an O vacancy with added N near the interface of amorphous Al2O3 on amorphous InGa3Zn2O8, 4.9 Å into the amorphous InGa3Zn2O8 from interface 1 | HSE06 (remark: one site in one model; the defect moves or rebonds away from this site; its depth differs with its charge) | net magnetic moment (spin only) in charge state +5: 0.00 Bohr magnetons | nearest-neighbour distance of the N atom (N–O), q = +5: 1.188 Å | intrinsic atomic orbital (IAO) partial charge of N in charge state +5: 0.36 e